First-principles data

Compound & Symmetry & Theory & Remark & Top optical phonon [cm-1] \\
\hline
GaSc2YN4 & #139 & GGA-PBEsol & without LO-TO splitting & 520 \\